Simulation summary

- bare anatase TiO2(101), ligand transfer O* + SO2Cl2 → O-SO2Cl* + Cl*, which hands Cl to a top Ti atom (originally bonded to 5 O), 1.55 nm² cell: HSE06-D3(BJ)//r2SCAN+rVV10 (remark: not checked against measurements) adsorption energy of the unreacted molecule (negative = exothermic) -0.79 eV, E(product) − E(separated reactants) -1.84 eV, minimum ΔE_rxn over the sites sampled (separated reactants → product) -2.20 eV
- amorphous Si3N4 with 4.3 NH2 and 4.3 NH per nm², reaction aniline → NHPh* + H* (by N-H scission, opening one of the surface's Si-N bonds), 1.16 nm² cell: optB88-vdW//r2SCAN+rVV10 (remark: r2SCAN+rVV10 missed its lab check on barriers; its edge-sharing tetrahedra may be unusually reactive; one patch of a glass that a learned potential made; the slab has a lower form) transition-state level, with the zero of energy at the separated reactants 0.62 eV